{"compound": "shorted PbZr0.5Ti0.5O3-based FeCAP (P4mm phase, (001) orientation) with Pd(001) electrodes", "system": "16 cation planes thick, ending in (Zr,Ti)O2 below and PbO above, ordered alloy, fcc Pd strained to fit the film, single domain, polarized away from the top interface, at the interface that the polarization points toward", "method": "r²SCAN+rVV10", "remark": "not checked against measurements; an interface reacted", "number of contacts per unit area between film Ti and electrode Pd atoms [per nm²]": 12.6, "closest Ti(film)···Pd(electrode) contact [Å]": 2.84, "mean contact distance d(Ti_film–Pd_electrode) [Å]": 2.84}